Computed values

CeHf7O16 in P2 | r²SCAN | heat of formation -3.74 eV atom⁻¹
Li2TiO2 in P63/mmc | r²SCAN | heat of formation -2.24 eV atom⁻¹
Ag2Al2Se3S in C2 | r²SCAN | heat of formation -0.78 eV atom⁻¹
Cu3Ga3Al in P-3m1 | GGA-PBEsol | heat of formation -0.12 eV atom⁻¹
Li3MgSi4 in P41 | r²SCAN | heat of formation -0.11 eV atom⁻¹
MgPt3O6 in Cmmm | HSE | heat of formation -1.00 eV atom⁻¹
TaV2C3 in P-3m1 | r²SCAN | heat of formation -0.55 eV atom⁻¹
MnCrVO6 in P2_1 | r2SCAN+U | heat of formation -2.15 eV atom⁻¹
Pr3Ge2Br in P-3m1 | r2SCAN+rVV10 | heat of formation -1.22 eV atom⁻¹
Sc4AsTe3 in Cmmm | r²SCAN | heat of formation -1.39 eV atom⁻¹
IrCuSb in P6_3/mmc | r2SCAN+rVV10 | heat of formation 0.15 eV atom⁻¹
Al2BiAs in I-42d | HSE06+D3 | heat of formation -0.21 eV atom⁻¹
perovskite CaSnO3 | HSE | heat of formation -2.30 eV atom⁻¹
SnGeO4 in P2_1/c | r²SCAN | heat of formation -1.81 eV atom⁻¹
LiPrZn2Al2 in Cmmm | r²SCAN | heat of formation -0.35 eV atom⁻¹
ZnAlPSe in R3m | r2SCAN+rVV10 | heat of formation -0.77 eV atom⁻¹
CoMn3N4 in Pm-3m | r²SCAN | heat of formation -0.38 eV atom⁻¹
Mg4As2Te in Fd-3m | HSEsol | heat of formation -0.80 eV atom⁻¹
La3Cu3Bi4 in I-43d | r²SCAN | heat of formation -0.77 eV atom⁻¹
Ba4Pb3Ti4Nb4O24 in P-42m | r²SCAN | heat of formation -2.93 eV atom⁻¹
HfZrO4 in P-4m2 | HSE | heat of formation -3.58 eV atom⁻¹
ScInTe3 in Cmc2_1 | r2SCAN+rVV10 | heat of formation -0.91 eV atom⁻¹
mullite-type Bi2Al4O9 | r²SCAN | heat of formation -2.66 eV atom⁻¹
Ta7MnFe8Sb8 in F-43m | r²SCAN | heat of formation -0.15 eV atom⁻¹